Sn2GeSi9 (P3m1)
functional: r2SCAN+rVV10
calculated electronic band gap: 0.00 eV

TiPtCu (P4/nmm, no. 129)
functional: MACE-MPA-0 (machine-learned potential)
heat of formation: -0.59 eV/atom